gas-phase reaction CH3C(CH3)C(CH3)CH3 → CH3C(CH3)CCH3 + CH3
functional: ωB97M-V//PBE0-D3(BJ)
remark: not checked against measurements
reaction enthalpy Δ_rH at T = 298 K: 405.3 kJ/mol

gas-phase reaction CH3C(O)CHCO → CH3C(CH)O + CO
functional: rev-vdW-DF2//PBE0-D3(BJ)
remark: not checked against measurements; a ground state's spin is unsure
reaction enthalpy Δ_rH at T = 298 K: 346.1 kJ/mol

vapor-phase oxidative addition (OA) step Pt(CH3)2 + SiH4 → PtH(SiH3)(CH3)2
functional: CCSD(T)//ωB97X-D3(BJ)
remark: the same calculation in ωB97M-V missed its lab check on transition metals' reaction enthalpies; a species has a lower, rearranged form; the bond is only partly broken in the product
enthalpy change of the reaction at 298 K: -89.6 kJ/mol

gas-phase reaction Ba(NEt2)2 → BaH(NEt2) + EtN=CHMe
functional: ωB97M-V//PBE0-D3(BJ)
remark: not checked against measurements
reaction enthalpy ΔH_r at T = 298 K: 153.3 kJ/mol
ΔG_r at 298 K and 1 bar: 97 kJ/mol
ΔG_r at 500 K and 1 bar: 55 kJ/mol
ΔG_r at 700 K and 1 bar: 13 kJ/mol